transition-state theory on HSE06-D3(BJ)//r2SCAN+rVV10 run on amorphous HfO2 with 6.7 OH per 100 Å² of surface, reaction O-H* + HfCp(OMe)3 → O-Hf(C5H5)(OMe)2* + MeOH (HfCp(OMe)3 = (cyclopentadienyl)trimethoxohafnium) at a full inhibitor layer of bis(dimethylamino)dimethylsilane (bound by SiMe2(NMe2)2 + H* → SiC4H12N* + C2H7N; 1.7 per nm²), at a gas pressure of 10 Pa, in a 1.19 nm² simulation cell (remark: not checked against measurements; from a constrained structure, not a true saddle; includes a rearrangement of the surface; one patch of a glass that a learned potential made; the top may be a constrained point on the way into the layer; with estimated vibrations) finished: log10 of the forward rate constant from the adsorbed state (s⁻¹) at 250 °C = 0.5
transition-state theory on rev-vdW-DF2//r2SCAN+rVV10 run on bare Cu(111) slab, reaction [C3H7O]* + Ru(EtCp)2 → EtCp* + [C3H7O]Ru(EtCp) (Ru(EtCp)2 = bis(ethylcyclopentadienyl)ruthenium) at a full inhibitor layer of isopropanol (bound by iPrOH → C3H7O* + ½ H2; 3.4 per nm²), at a gas pressure of 10 Pa, in a 1.48 nm² simulation cell (remark: not checked against measurements; a lower path may exist; an inhibitor lifts off the surface, over an unknown barrier; from a constrained structure, not a true saddle; includes a rearrangement of the surface; the products lie above the transition state; the top may be a constrained point on the way into the layer; with estimated vibrations) finished: log10 of the forward rate constant from the adsorbed state (s⁻¹) at 250 °C = -7.1
transition-state theory on HSE06-D3(BJ)//r2SCAN+rVV10 run on amorphous SiO2 with 4.1 OH per 100 Å² of surface, reaction O-H* + Hf(NMe2)4 → O-Hf(NMe2)3* + HNMe2 (Hf(NMe2)4 = tetrakis(dimethylamido)hafnium) at a full inhibitor layer of octylphosphonic acid (bound by OctPO3H2 + OH* → PC8H18O3* + H2O; 4.1 per nm²), less one molecule per cell,, at a gas pressure of 10 Pa, in a 1.45 nm² simulation cell (remark: not checked against measurements; an unconfirmed saddle; one patch of a glass that a learned potential made; the reference layer relaxed to a lower form; the slab has a lower form; with estimated vibrations) finished: log10 of the forward rate constant from the adsorbed state (s⁻¹) at 250 °C = -1.6
transition-state theory on rev-vdW-DF2//r2SCAN+rVV10 run on bare W(110) slab, reaction SiH3(NiPr2) → SiH3* + NiPr2* (SiH3(NiPr2) = (diisopropylamino)silane) at a full inhibitor layer of butanethiol (bound by BuSH → C4H9S* + ½ H2; 6.1 per nm²), less one molecule per cell,, at a gas pressure of 10 Pa, in a 1.48 nm² simulation cell (remark: not checked against measurements; from a constrained structure, not a true saddle; the reference layer relaxed to a lower form; with estimated vibrations) finished: log10 of the forward rate constant from the adsorbed state (s⁻¹) at 250 °C = -28.8
transition-state theory on rev-vdW-DF2//r2SCAN+rVV10 run on clean TiN(100) surface, reaction [C7H8N]* + MoO2Cl2 → Cl* + [C7H8N]MoO2Cl at a full inhibitor layer of p-toluidine (bound by toluidine → C7H8N* + ½ H2; 5.6 per nm²), less one molecule per cell,, at a gas pressure of 10 Pa, in a 1.78 nm² simulation cell (remark: not checked against measurements; from a constrained structure, not a true saddle; the top may be a constrained point on the way into the layer; with estimated vibrations) finished: log10 of the forward rate constant from the adsorbed state (s⁻¹) at 400 °C = -3.9
transition-state theory on rev-vdW-DF2//r2SCAN+rVV10 run on bare Ru(0001), reaction Rh(acac)3 → Rh(acac)2* + acac* (Rh(acac)3 = tris(acetylacetonato)rhodium), 1.57 nm² cell, gas at 10 Pa (remark: this method missed its lab check on sticking probabilities; crowded by its periodic images; from a constrained structure, not a true saddle; the adsorbed molecule has a nearly broken bond; with estimated vibrations) finished: log10 of the forward rate constant from the adsorbed state (s⁻¹) at 250 °C = 4.3